compound & symmetry & functional & mean Sb-site bond distance (CN = 10) [Å] \\
\hline
monoclinic Cu$_{2}$In$_{3}$Sb$_{2}$ & C2/m, #12 & r2SCAN & 3.218 \\